DFT results

| Crystal | System | Theory | Remark | N 1s core-level binding energy (CLBE, from the surface's pre-adsorption vacuum level, aligned to one measured peak) [eV] |
|---|---|---|---|---|
| aminated m-HfO2(001) surface with bridging NH2 and bridging OH coverages of 3.8 and 3.8 nm⁻², respectively | N atom (in C8H25HfN4; bonded to 2 C and Hf; one of 3 alike) of reacted Hf(NMe2)4 (turned into C8H25HfN4 (with H from the slab, on N and O)), at a coverage of 0.95/nm² | HSE06 ΔSCF on r2SCAN+rVV10 geometries | its lab check passed, but had no case like this; the surface is metastable, as it has a lower form; other products may be lower | 402.10 |